Calculations on the reaction Al-N + CH3OH → Al-OCH3 + H-N of one molecule with one Al-N bond in AlN (amorphous) (at one 1.9 Å bond picked for a low transition state, with the attacked Al bonded to 4 N, and the leaving N to 5 Al at angles of 85°, 96°, 104° and 133° to the bond) with r2SCAN+rVV10 (remark: a learned potential made the glass; other bonds change too; the attacked bond doesn't fully break) yield a ΔE_ZPE for the reaction (starting from the free gas and the empty glass) of 0.13 eV.

With r²SCAN, we obtain for C diffusing interstitially in cubic PtAl2 (platinum dialuminide) (Fm-3m) (C on the Pt site with that atom kicked out in the ground state, at the highest saddle point for 3D diffusion, where C has 2 Al and 2 Pt neighbors) an energy ħω of the lower of the two C modes transverse to the diffusion path (frozen lattice) of 56 meV and an energy ħω of the higher of the two C modes transverse to the diffusion path (frozen lattice) of 84 meV.

With LDA, we obtain for a parallel bilayer of MgBr2 on HfSe2 midway between AbC AbC and AbC BcA stacking (sites lettered from the bottom, anions in capitals, strained to a common lattice) (remark: not checked against measurements) a stacking energy relative to AbC AbC of 18.18 meV per unit cell, a vdW gap d_vdW (atomic plane to atomic plane) of 3.203 Å and an out-of-plane potential difference (top minus bottom, in vacuum) of 127.0 mV.

With TASK on r2SCAN geometries, we obtain for AlP (F-43m) with Si on 6.25% of the Al sites (1.5×10²¹ cm⁻³) (periodic array of neutral dopants, at the undoped r2SCAN lattice, no spin-orbit coupling) (remark: not checked against measurements) a Fermi energy measured from the bottom of the conduction band for rigid filling of the undoped host bands with as many electrons of 0.550 eV and a D(EF) for rigid bands of the pure host at matched electron density of 5.1e+21 per eV per cm³.

Calculations on the surface reaction Mo(N(CH3)2)4(ads) → Mo(N(CH3)2)3(ads) + N(CH3)2(ads) on Mo5Si3(110) with Si termination with optB88-vdW//rev-vdW-DF2 (remark: this method puts whole depositions too far uphill) yield a reaction energy with each species adsorbed separately of -1.40 eV.

Calculations on the band of the umbrella of GeH3 bonded to Ge (one mode per cell) at the reacting site after the step GeH4(g) → GeH3* + H* (at the two atoms of one dimer (bare Ge and bare Ge)) on (2×1) Si(001) with H termination everywhere else (2.4 nm² supercell) with r2SCAN+rVV10 (remark: not checked against measurements; the product may have lower forms) yield an infrared band strength per cell for out-of-plane polarisation of 110 km/mol.

Calculations on RuCl2(CO)3 adsorbed on Si-precovered Ru(0001) with 12.6 Si atoms per nm² (1.59 nm² surface supercell) with rev-vdW-DF2 (remark: this method missed its lab check on clean surfaces; the surface itself rearranges; an adsorbed state may be short-lived; it may split as it lands; the layer has a lower arrangement that the search missed; the search may have missed a lower arrangement of the layer) yield an adsorption energy (negative values indicate binding) of -3.16 eV.

Calculations on monoclinic (P21/c) Hf0.5Zr0.5O2 with Eu on 18.8% of the cation sites and compensating vacancies on 4.69% of the O sites (stress-free, one quasi-random Hf13Zr13Eu6O61 cell) with HSE06 on r2SCAN+rVV10 geometries (remark: not checked against measurements; 4f levels left out) yield a calculated band gap (counting any defect levels) of 5.28 eV.

With LC-ωPBE-D3(BJ)/SMD//B3LYP-D4, we obtain for the aqueous cleavage of the Si-Ge bond of Si(GeH3)(OH)2-GeH3 (a cluster model of SiGe) by OH⁻ (1 further explicit water, etchant at 1 mol/L, associative path) (remark: this method missed its lab check; the change with temperature is unreliable; with so few waters the barrier may be far off; ωB97M-V's barriers for Ge and SiGe are far above those from measured etch rates) a log10 k (Eyring, per bond, k in s⁻¹, 80 °C, 1 M etchant) of 5.0.

With r2SCAN+rVV10, we obtain for tetragonal (P42/nmc) Hf0.5Zr0.5O2 co-doped with 9.38 at.% La and 9.38 at.% V (cation basis) (fully relaxed, single Hf13Zr13La3V3O64 SQS) (remark: not checked against measurements; the tetragonal cell is distorted, and is tetragonal only on average) a calculated band gap (counting any defect levels) of 2.55 eV.

With HISS, we obtain for a Si dangling bond (backed by two O and one Si) with added CH3 near the interface of SiO2 on Si0.75Ge0.25(110) strained to Si (a-SiO2 side of interface 1, d = 1.4 Å) (remark: one site in one model; the site was built around H, so may be tight; a lower structure may be missing; not checked against measurements) a CH3-radical binding energy (bound if >0), q = 0 before and after binding of 3.26 eV, a CH3 removal energy to a free CH3 radical with EF at the Si0.75Ge0.25 valence-band maximum of 2.78 eV, a ΔEb (positive if bound) vs. free •CH3, EF = (E_VBM + E_CBM)/2 of Si0.75Ge0.25 of 3.26 eV and a binding energy (bound if positive) w.r.t. the free CH3 radical, n-type limit with EF at the CBM of Si0.75Ge0.25 of 3.26 eV.

With r²SCAN, we obtain for a Zn atom (bonded to 4 O; 3.46 Å from the defect) at an O vacancy holding one H (charge +1; as H on metal; the missing O was bonded to 1 In and 2 Zn; nearest metals Zn at 1.7 Å, Zn at 1.7 Å, Zn at 2.8 Å, In at 3.0 Å and In at 3.3 Å) in amorphous In-Ga-Zn-O (In:Ga:Zn = 1:1:4) (remark: not checked against measurements; a learned potential made the glass; includes a lasting rearrangement of the glass; without the cell's charged background, about 0.2 eV higher per unit of positive charge; with the core hole its sign may differ) an initial-state ΔBE(Zn 1s) vs. the Zn mean in the defect-free film of -0.68 eV and an initial-state contribution to the Zn 1s binding energy shift, referenced to the same atom with no defect present of -0.20 eV.

Calculations on aqueous Si–H hydrolysis on silicon with H3PO4 as promoter (cluster model: SiH2(SiH3)-H) (microsolvated by 3 additional H2O, c(etchant) = 1 mol/L, direct path without an adduct) with ωB97M-V/C-PCM//B3LYP-D4 (remark: this method missed its lab check; the change with temperature is unreliable) yield a log10 k (Eyring, per bond, k in s⁻¹, 80 °C, 1 M etchant) of -10.4 and a log10 k (Eyring, per bond, k in s⁻¹, 160 °C, 1 M etchant) of -7.8.

Calculations on an ordered monolayer of the alkyne C14H26 (R-C≡CH → RCC* + ½ H2, R = dodecyl) on bare Al(111) (3.63 molecules per nm², 1 per cell) with optB88-vdW on rev-vdW-DF2 geometries (remark: not checked against measurements; noisy by about 0.05 eV) yield a work function Φ of the uncoated substrate of 4.23 eV.

With PBEsol on HSE06 geometries, we obtain for Li substituting for Zr in monoclinic zirconium dioxide (charge -2, spin 1/2, about C1 symmetry, nucleus: Zr with 7 O at 2.05 to 2.27 Å, 4.77 Å from the atom with the most spin) (remark: this charge is never the stable one; the isotropic part lacks core polarization) a b(⁹¹Zr) (axial hf coupling, A∥ = a + 2b) of -0.95 MHz.

With PBEsol on HSE06 geometries, we obtain for C on O's site next to Y on Al's site in alpha-Al2O3 (R-3c) (charge +1, spin 1/2, about C1 symmetry, nucleus: O with 3 Al at 1.83 to 2.12 Å and 1 Y at 2.22 Å, 2.57 Å from the atom with the most spin) (remark: a lower, rearranged state exists) a ¹⁷O A_iso of -13.1 MHz, an anisotropic ¹⁷O hyperfine coupling constant b (A∥ = a + 2b) of -7.99 MHz, a ¹⁷O NQCC of 2.57 MHz and a N↑ − N↓ in the atom's Voronoi cell of 0.052 electrons.